Computed values

Task: estimate the PBEsol on HSE06 geometries result for a Si monovacancy next to Sn at the Ge position in zinc-blende Si0.5Ge0.5 (F-43m) (spin-1/2 center in the ordered alloy, +1 charge state, symmetry close to Cs) (remark: sensitive to the k-mesh).
Answer: spin population summed over all Ge atoms 0.56 electrons, spin population summed over all Si atoms 0.42 electrons and spin population summed over all Sn atoms 0.01 electrons

Q: What does HSE06 give for W on Ge's site in rutile GeO2 (P42/mnm) (charge +1, spin 1/2, about D2h symmetry)?
A: The spin population summed over all Ge atoms is 0.07 electrons, the spin population summed over all O atoms is 0.18 electrons and the spin population summed over all W atoms is 0.75 electrons.